Calculated properties

the reaction Al(iPr-amd)(CH3)* → Al(CH3)* + iPr-amd* on Al/Cu-terminated η2-CuAl(001) (axes b < c < a), iPr-amd: N,N'-diisopropylacetamidinate / rev-vdW-DF2 (remark: the barrier may be far too high, as the path may not begin at the reactant's lowest pose) / length of the breaking Al-N bond in the transition state: 2.72 Å / magnitude of the imaginary frequency at the transition state in the rigid-slab approximation: 77 cm^-1 / Bader charge on the adsorbate in the transition state (net): -0.35 e / ZPE correction to the forward barrier: 0.01 eV